Computed values

Crystal & System & Method & Remark & Quadrupole coupling C_Q of ¹⁷O [MHz] & Field-gradient asymmetry η \\
\hline
amorphous InGaZnO$_{4}$ & O atom (bonded to 1 In, 1 Ga and 1 Zn; 3.07 Å from the defect) at an O vacancy holding one H (charge -1; as H on metal; the missing O was bonded to 1 In and 3 Zn; nearest metals In at 1.4 Å, Zn at 2.2 Å, Zn at 2.4 Å, Zn at 3.0 Å and In at 3.2 Å) & r²SCAN & such values missed their lab check; a learned potential made the glass; metals trap two of the electrons, and in HSE06 such forms are almost never as stable as charge +1; includes a lasting rearrangement of the glass & 6.01 & 0.31 \\